clean TiN(100), reaction [C3H5O]* + Ru(tmm)(CO)3 → [C3H5O]Ru(tmm)(CO)2* + CO (Ru(tmm)(CO)3 = tricarbonyl(trimethylenemethane)ruthenium) at a full inhibitor layer of acetone (bound by acetone → C3H5O* + ½ H2; 3.4 per nm²), less one molecule per cell,, 1.78 nm² surface unit cell, gas-phase pressure of 10 Pa by transition-state theory on optB88-vdW//r²SCAN+rVV10 (remark: not checked against measurements; with estimated vibrations) → k_B T² d ln k/dT for the reaction from the adsorbed state at 250 °C 1.39 eV, lg(k/s⁻¹) for the reaction starting from the adsorbed state, 250 °C -0.3, log10 of the back-reaction rate constant in s⁻¹ at 250 °C 8.9, Arrhenius activation energy for desorption of the gaseous product at 250 °C 0.34 eV, log10 of the first-order rate constant for desorption of the gaseous product in s⁻¹ at 250 °C 12.8, log10 γ (γ = reaction probability per collision) at 250 °C -10.8
bare W(110), reaction W-[C4H11Si]* + MoCl5 → W-MoCl4* + [C4H11Si]Cl at a full inhibitor layer of butylsilane (bound by SiH3(nBu) → SiC4H11* + ½ H2; 4.7 per nm²), 1.48 nm² cell, gas at 10 Pa by transition-state theory on r²SCAN+rVV10 (remark: not checked against measurements; from a constrained structure, not a true saddle; other bonds change too; the adsorbed precursor is ionized, so this holds only at about one per cell; the top is only an upper limit; the top may be a constrained point on the way into the layer; with estimated vibrations) → common logarithm of the net per-site reaction rate in s⁻¹ at 250 °C, competition from other reactions ignored 3.9, common logarithm of the net per-site reaction rate in s⁻¹ at 400 °C, competition from other reactions ignored 3.0, common logarithm of the net per-site reaction rate in s⁻¹ at 550 °C, competition from other reactions ignored 2.2
bare Co(0001), reaction Ru(tmm)(CO)3 → C7H5O3Ru* + H* (by C-H scission; Ru(tmm)(CO)3 = tricarbonyl(trimethylenemethane)ruthenium) at a full inhibitor layer of butylphosphonic acid (bound by BuPO3H2 → PC4H10O3* + ½ H2; 5.4 per nm²), less one molecule per cell,, 1.47 nm² cell, gas at 10 Pa by transition-state theory on r²SCAN+rVV10 (remark: not checked against measurements; an unconfirmed saddle; the inhibitors move aside, over an unknown barrier; the top may be a constrained point on the way into the layer; with estimated vibrations) → k_B T² d ln k/dT for the reaction from the adsorbed state at 250 °C 2.06 eV, log10 of the pre-exponential factor for the reaction from the adsorbed state in s⁻¹ at 250 °C 12.2, lg(k/s⁻¹) for the reaction starting from the adsorbed state, 250 °C -7.7, log10 of the back-reaction rate constant in s⁻¹ at 250 °C 11.2, log10 γ (γ = reaction probability per collision) at 250 °C -21.0
4H-SiC(0001) surface with one OH group bonded to each topmost Si, methoxo(methyl)bis(methylcyclopentadienyl)hafnium adsorbed, simulation cell cross-section 0.98 nm² by ωB97M-V//r²SCAN+rVV10 (remark: not checked against measurements; on the hexagonally stacked one of this polytype's two terraces) → non-dissociative adsorption energy (negative if bound) -0.93 eV
amorphous HfO₂ film surface with an areal OH density of 6.7/nm², reaction [C4H9S]* + InMe3 → Me* + [C4H9S]InMe2 (InMe3 = trimethylindium) at a full inhibitor layer of butanethiol (bound by BuSH + OH* → C4H9S* + H2O; 3.3 per nm²), 1.19 nm² surface unit cell, gas-phase pressure of 10 Pa by transition-state theory on r²SCAN+rVV10 (remark: not checked against measurements; from a constrained structure, not a true saddle; one patch of a glass that a learned potential made; the products lie above the transition state; the separated products may be too high; with estimated vibrations) → common logarithm of the net per-site reaction rate in s⁻¹ at 150 °C, competition from other reactions ignored -1.6, common logarithm of the net per-site reaction rate in s⁻¹ at 250 °C, competition from other reactions ignored -0.9, common logarithm of the net per-site reaction rate in s⁻¹ at 350 °C, competition from other reactions ignored -1.0
(2×1)-reconstructed Si(100) with each dimer capped by one OH and one H (OH groups all on the same side of the row), reaction Ru(tmm)(CO)3 → Ru(tmm)(CO)2* + CO (Ru(tmm)(CO)3 = tricarbonyl(trimethylenemethane)ruthenium), simulation cell cross-section 1.18 nm² by r²SCAN+rVV10 (remark: not checked against measurements) → reaction energy to the adsorbed products, relative to the separated reactants 0.77 eV, ΔE_r for non-interacting reactants going to non-interacting products 0.99 eV, by-product desorption energy 0.23 eV
hydroxylated monoclinic ZrO2(-111), with 4.5 bridging OH per nm², carrying the product of O-H* + MoO2(acac)2 → O-MoO2(acac)* + Hacac, reaction MoO2(acac)* + H2 → MoHO2* + Hacac, simulation cell cross-section 1.33 nm² by HSE06-D3(BJ)//r²SCAN+rVV10 (remark: not checked against measurements) → activation barrier from the adsorbed state 1.51 eV, transition-state energy referenced to the reactants at infinite separation 1.31 eV, reaction energy to the adsorbed products, relative to the separated reactants 0.59 eV, ΔE_r for non-interacting reactants going to non-interacting products 1.42 eV, by-product desorption energy 0.83 eV
amorphous SiO₂ film surface with an areal OH density of 4.1/nm², reaction O-[C6H15Si]* + Ru(EtCp)2 → O-Ru(EtCp)* + [C6H15Si]EtCp (Ru(EtCp)2 = bis(ethylcyclopentadienyl)ruthenium) at a full inhibitor layer of (tert-butyl)(dimethylamino)dimethylsilane (bound by SiMe2(tBu)(NMe2) + H* → SiC6H15* + C2H7N; 2.1 per nm²), simulation cell cross-section 1.45 nm² by r²SCAN+rVV10 (remark: not checked against measurements; from a constrained structure, not a true saddle; one patch of a glass that a learned potential made; the slab has a lower form) → transition-state energy referenced to the reactants at infinite separation 5.31 eV, activation barrier from the adsorbed state 6.12 eV
bare cubic TaN(100), distorted, reaction C2H3O2* → CH3* + CO2 at a full inhibitor layer of acetic acid (bound by AcOH → C2H3O2* + ½ H2; 5.2 per nm²), simulation cell cross-section 1.54 nm² by RPBE//r²SCAN+rVV10 (remark: r2SCAN+rVV10 missed its lab check on layers' densities and losses; a structure isn't fully relaxed; the ideal slab's distortion is peculiar to this cell) → reaction energy after desorption of the gaseous product 1.86 eV, by-product desorption energy -0.24 eV
bare C54-TiSi2(001), reaction C2H5O* + H2 → EtOH + H* at a full inhibitor layer of ethanol (bound by EtOH → C2H5O* + H*; 5.1 per nm²), 1.57 nm² cell, gas at 10 Pa by transition-state theory on rev-vdW-DF2//r²SCAN+rVV10 (remark: r2SCAN+rVV10 missed its lab check on layers' densities and losses; other bonds change too; the reference surface relaxed to a lower form; the slab has a lower form; the surface rearranged as it relaxed) → log10 of the back-reaction rate constant in s⁻¹ at 250 °C 10.6, Arrhenius activation energy for desorption of the gaseous product at 250 °C 0.89 eV, log10 of the first-order rate constant for desorption of the gaseous product in s⁻¹ at 250 °C 8.5
native oxide of molybdenum, modeled as amorphous MoO₃ with 4.1 OH per nm², reaction O-H* + MoO2Cl2 → O-MoO2Cl* + HCl at a full inhibitor layer of acetic acid (bound by AcOH + OH* → C2H3O2* + H2O; 4.1 per nm²), less one molecule per cell,, simulation cell cross-section 1.46 nm² by r²SCAN+rVV10 (remark: not checked against measurements; a structure isn't fully relaxed; from a constrained structure, not a true saddle; one patch of a glass that a learned potential made; the reference layer relaxed to a lower form) → transition-state energy referenced to the reactants at infinite separation -0.22 eV, activation barrier from the adsorbed state 0.43 eV, inhibitor-induced shift in transition-state energy (inhibited minus uninhibited surface, each at its best site) -0.25 eV
Si0.5Ge0.5(100), with OH on each dimer's Si and H on its Ge, on alternate sides of the row, reaction O-H* + MoCl5 → O-MoCl4* + HCl, 1.22 nm² cell, gas at 10 Pa by transition-state theory on rev-vdW-DF2//r²SCAN+rVV10 (remark: this method missed its lab check on sticking probabilities; one random arrangement of the alloy) → common logarithm of the net per-site reaction rate in s⁻¹ at 150 °C, competition from other reactions ignored 4.2, common logarithm of the net per-site reaction rate in s⁻¹ at 250 °C, competition from other reactions ignored 4.1, common logarithm of the net per-site reaction rate in s⁻¹ at 350 °C, competition from other reactions ignored 4.1, common logarithm of the net per-site reaction rate in s⁻¹ at 450 °C, competition from other reactions ignored 4.0
Cu(111) (clean surface), reaction Ru(chd)(CO)3 → Ru(CO)3* + chd* (Ru(chd)(CO)3 = tricarbonyl(1,3-cyclohexadiene)ruthenium) at a full inhibitor layer of butanethiol (bound by BuSH → C4H9S* + ½ H2; 6.1 per nm²), 1.48 nm² surface unit cell, gas-phase pressure of 10 Pa by transition-state theory on optB88-vdW//r²SCAN+rVV10 (remark: not checked against measurements; a surface atom is drawn up, over an unknown barrier; from a constrained structure, not a true saddle; its electronic state is in doubt; the top may be a constrained point on the way into the layer; with estimated vibrations) → k_B T² d ln k/dT for the reaction from the adsorbed state at 250 °C 3.36 eV, lg(k/s⁻¹) for the reaction starting from the adsorbed state, 250 °C -19.8, log10 γ (γ = reaction probability per collision) at 250 °C -33.9
Ru(0001) (clean surface), tricarbonyl(trimethylenemethane)ruthenium adsorbed on a full inhibitor layer of diethyl disulfide (bound by Et2S2 → 2 C2H5S*; 2.5 per nm²), 1.57 nm² surface unit cell, gas-phase pressure of 10 Pa by transition-state theory on optB88-vdW//r²SCAN+rVV10 (remark: not checked against measurements; with estimated vibrations) → log10 θ_mol,eq (fractional, non-reactive) at 250 °C -9.6
Pt(111) (clean surface), reaction MoO2Cl2 → MoO2Cl* + Cl* at a full inhibitor layer of butylphosphonic acid (bound by BuPO3H2 → PC4H10O3* + ½ H2; 4.8 per nm²), less one molecule per cell,, simulation cell cross-section 1.67 nm² by rev-vdW-DF2//r²SCAN+rVV10 (remark: not checked against measurements; an unconfirmed saddle; the reference layer relaxed to a lower form) → transition-state energy referenced to the reactants at infinite separation -0.70 eV, activation barrier from the adsorbed state 0.75 eV, inhibitor-induced shift in transition-state energy (inhibited minus uninhibited surface, each at its best site) 0.39 eV
bare Ir(111), MoCl5 adsorbed on a full inhibitor layer of (dimethylamino)trimethylsilane (bound by SiMe3(NMe2) → SiC5H14N* + ½ H2; 1.9 per nm²), 1.59 nm² cell by transition-state theory on r²SCAN+rVV10 (remark: not checked against measurements; it binds more strongly between the inhibitors; the adsorbed precursor is ionized, so this holds only at about one per cell; with estimated vibrations) → Arrhenius activation energy of molecular desorption at 400 °C 1.69 eV, log10 of the prefactor of molecular desorption in s⁻¹ at 400 °C 16.8, log10 of the rate constant for non-dissociative desorption in s⁻¹ at 250 °C 0.5, log10 of the rate constant for non-dissociative desorption in s⁻¹ at 400 °C 4.2, log10 of the rate constant for non-dissociative desorption in s⁻¹ at 550 °C 6.5
disordered RuO2 layer on Ru(0001), with 3.8 OH per nm² (a model of ruthenium's native oxide), carrying the product of O-H* + MoOCl4 → O-MoOCl3* + HCl, reaction MoOCl3* + H2 → MoHCl3(OH)*, 1.57 nm² surface unit cell, gas-phase pressure of 10 Pa by transition-state theory on rev-vdW-DF2//r²SCAN+rVV10 (remark: not checked against measurements; its electronic state is in doubt; one patch of a glass that a learned potential made; the product can fall back, so it assumes a further step that takes 1 s; with estimated vibrations) → common logarithm of the net per-site reaction rate in s⁻¹ at 150 °C, competition from other reactions ignored -17.0, common logarithm of the net per-site reaction rate in s⁻¹ at 250 °C, competition from other reactions ignored -16.0, common logarithm of the net per-site reaction rate in s⁻¹ at 350 °C, competition from other reactions ignored -15.4, common logarithm of the net per-site reaction rate in s⁻¹ at 450 °C, competition from other reactions ignored -14.9
amorphous Si₃N₄, surface groups: 4.3 NH₂/nm² + 4.3 NH/nm², reaction N-H* + Ir(acac)3 → N-Ir(acac)2* + Hacac (Ir(acac)3 = tris(acetylacetonato)iridium), 2.33 nm² surface unit cell, gas-phase pressure of 10 Pa by transition-state theory on rev-vdW-DF2//r²SCAN+rVV10 (remark: this method missed its lab check on sticking probabilities; its edge-sharing tetrahedra may be unusually reactive; one patch of a glass that a learned potential made; the slab has a lower form) → k_B T² d ln k/dT for the reaction from the adsorbed state at 250 °C 1.69 eV, lg(k/s⁻¹) for the reaction starting from the adsorbed state, 250 °C -4.2, log10 of the back-reaction rate constant in s⁻¹ at 250 °C 4.8, log10 γ (γ = reaction probability per collision) at 250 °C -15.9
amorphous WO3 with 4.1 OH per nm² (a model of tungsten's native oxide), carrying the product of O-H* + Ru(EtCp)(NC4H4) → O-Ru(EtCp)* + pyrrole, H2 adsorbed, 1.46 nm² surface unit cell, gas-phase pressure of 10 Pa by transition-state theory on rev-vdW-DF2//r²SCAN+rVV10 (remark: not checked against measurements; includes a rearrangement of the surface; one patch of a glass that a learned potential made; the reference surface relaxed to a lower form) → log10 θ_mol,eq (fractional, non-reactive) at 250 °C -7.0
w-CoO(0001) with a bridging OH density of 5.7 × 10¹⁴ cm⁻² (Co native oxide model), tetrakis(dimethylamido)hafnium adsorbed on a full inhibitor layer of 3-hexyne (bound by hexyne + H* → C6H11*; 2.8 per nm²), less one molecule per cell,, 1.40 nm² surface unit cell, gas-phase pressure of 10 Pa by transition-state theory on r²SCAN+rVV10 (remark: not checked against measurements; it binds more strongly between the inhibitors; rates may be too high at low temperature; with estimated vibrations) → log10 θ_mol,eq (fractional, non-reactive) at 250 °C -7.0
dimerized Ge(100)-(2×1) surface saturated with one H atom per dimer atom, Mo(CO)6 adsorbed, 1.28 nm² surface unit cell, gas-phase pressure of 10 Pa by transition-state theory on r²SCAN+rVV10 (remark: not checked against measurements) → log10 θ_mol,eq (fractional, non-reactive) at 250 °C -9.2
Ru(0001) covered by a disordered RuO₂ film with 3.8 OH per nm², modelling ruthenium's native oxide, compared with amorphous SiO₂ at 4.1 OH per nm², initial uptake of tricarbonyl(1,3-cyclohexadiene)ruthenium with no inhibitor, partial pressure of the precursor: 10 Pa by transition-state theory on r²SCAN+rVV10 (no better than guessing on published processes) (remark: this method missed its lab check on sticking probabilities; first steps on ideal surfaces, not a film's selectivity; one patch of a glass that a learned potential made; the limits are for a further step that takes 1 s or no time; the slab has a lower form; this approach missed its lab check on selectivity; uptake on SiO2 may be too low) → lower limit of log10 of the uptake rate on oxidised Ru over that on SiO₂ at 150 °C 2.8, lower limit of log10 of the uptake rate on oxidised Ru over that on SiO₂ at 250 °C 1.8, lower limit of log10 of the uptake rate on oxidised Ru over that on SiO₂ at 350 °C 1.5, upper estimate of the log10 relative uptake rate, surface-oxidized Ru versus SiO₂, at 150 °C 12.3, upper estimate of the log10 relative uptake rate, surface-oxidized Ru versus SiO₂, at 250 °C 12.7, upper estimate of the log10 relative uptake rate, surface-oxidized Ru versus SiO₂, at 350 °C 10.5
amorphous Al2O3 with 7.2 OH per nm², MoCl5 adsorbed on a full inhibitor layer of butyltrihydroxysilane (bound by Si(nBu)(OH)3 + OH* → SiC4H11O3* + H2O; 3.6 per nm²), 1.11 nm² cell by rev-vdW-DF2//r²SCAN+rVV10 (remark: not checked against measurements; one patch of a glass that a learned potential made; the slab has a lower form) → non-dissociative adsorption energy (negative if bound) -0.43 eV
bare CoSi2(111), ending in a Si-Co-Si trilayer, MoO2Cl2 adsorbed on a full inhibitor layer of (dimethylamino)trimethylsilane (bound by SiMe3(NMe2) → SiC5H14N* + H*; 2.7 per nm²), less one molecule per cell,, 1.10 nm² cell by transition-state theory on r²SCAN+rVV10 (remark: not checked against measurements; with estimated vibrations) → Arrhenius activation energy of molecular desorption at 400 °C 2.72 eV, log10 of the prefactor of molecular desorption in s⁻¹ at 400 °C 19.3, log10 of the rate constant for non-dissociative desorption in s⁻¹ at 250 °C -7.0, log10 of the rate constant for non-dissociative desorption in s⁻¹ at 400 °C -1.1, log10 of the rate constant for non-dissociative desorption in s⁻¹ at 550 °C 2.6